{"formula": "reaction 2 Sc(MeCp)3(g) + Al(N(CH3)2)3(g) → Sc2Al(s) + 6 cyclo[C(CH2)CHCHCHCH](g) + 3/2 C2H2(g) + 3 HCN(g) + 9 H2(g)", "xc": "ωB97M-V with measured sublimation enthalpies and rev-vdW-DF2's formation energy of the solid", "remark": "this method missed its lab check", "reaction enthalpy at 298 K [eV]": 23.34}
{"formula": "the reaction Nb(CH3)3Cl2(g) + 6 SiH3Cl(g) → NbSi2(s) + 3 SiH2Cl2(g) + SiCl2(g) + 9/2 H2(g) + 3 CH4(g)", "xc": "ωB97M(2) with measured sublimation enthalpies and rev-vdW-DF2's formation energy of the solid", "remark": "the same calculation in ωB97M-V missed its lab check", "reaction enthalpy at 298 K [eV]": -4.06}
{"formula": "reaction IrH(PF3)4(g) + CH3OH(g) + 7/4 O2(g) → Ir(s) + 4 PF3(g) + CO2(g) + 5/2 H2O(g)", "xc": "ωB97M-V with measured sublimation enthalpies", "remark": "this method missed its lab check", "reaction enthalpy at 298 K [eV]": -5.68}
{"formula": "reaction of gaseous Mo(CO)6 with 2 SiH2I2(g) to give solid MoSi2, 6 CO(g) and 4 HI(g)", "xc": "CCSD(T) with measured sublimation enthalpies and rev-vdW-DF2's formation energy of the solid", "reaction enthalpy at 298 K [eV]": 3.15}
{"formula": "reaction Ti(C6H6)2(g) + 2 SiH3CH3(g) → TiSi2(s) + 7/3 C6H6(g) + 5 H2(g)", "xc": "ωB97M-V with measured sublimation enthalpies and rev-vdW-DF2's formation energy of the solid", "remark": "this method missed its lab check", "reaction enthalpy at 298 K [eV]": -1.24}
{"formula": "reaction Mo(PhMe)2(g) + 14 H2O(g) → Mo(s) + 14 CO(g) + 22 H2(g)", "xc": "CCSD(T) with measured sublimation enthalpies", "reaction enthalpy at 298 K [eV]": 16.37}
{"formula": "reaction Ti(N(CH3)2)3Cp(g) + 3 AlH3(N(CH3)3)(g) → Al3Ti(s) + 3 N(CH3)3(g) + 3 CH3NCH2(g) + 3/2 C2H4(g) + 3/2 H2(g) + 2 CH4(g)", "xc": "CCSD(T) with measured sublimation enthalpies and rev-vdW-DF2's formation energy of the solid", "reaction enthalpy at 298 K [eV]": 2.13}
{"formula": "reaction Rh(CH2CHCH2)3(gas) + 3/2 CH3CH(CH3)OH(gas) ⟶ Rh(solid) + 3/2 CH3C(CH3)O(gas) + 3 CH3CHCH2(gas)", "xc": "CCSD(T) with measured sublimation enthalpies", "reaction enthalpy at 298 K [eV]": -1.03}
{"formula": "reaction Ru(CH2CHCH2)2(cod)(g) + 14 HCOOH(g) → Ru(s) + 28 CO(g) + 25 H2(g)", "case": "cod: 1,5-cyclooctadiene", "xc": "ωB97M-V with measured sublimation enthalpies", "remark": "this method missed its lab check", "reaction enthalpy at 298 K [eV]": 21.66}
{"formula": "reaction 3 IrCp(CO)2(g) + 5/2 Si2H6(g) → Ir3Si5(s) + 3 CpH(g) + 6 CO(g) + 6 H2(g)", "xc": "ωB97M-V with measured sublimation enthalpies and rev-vdW-DF2's formation energy of the solid", "remark": "this method missed its lab check", "reaction enthalpy at 298 K [eV]": -3.91}
{"formula": "reaction Ni(PF3)4(g) + Si2Cl6(g) + 3 H2(g) → NiSi2(s) + 4 PF3(g) + 6 HCl(g)", "xc": "ωB97M-V with measured sublimation enthalpies and rev-vdW-DF2's formation energy of the solid", "remark": "this method missed its lab check", "reaction enthalpy at 298 K [eV]": 4.35}
{"formula": "reaction IrH(PF3)4(g) + 5/2 [AlI3]2(g) + 13 H2(g) → IrAl(s) + 4 AlF3(g) + 4 PH3(g) + 15 HI(g)", "xc": "ωB97M-V with measured sublimation enthalpies and rev-vdW-DF2's formation energy of the solid", "remark": "this method missed its lab check", "reaction enthalpy at 298 K [eV]": 7.80}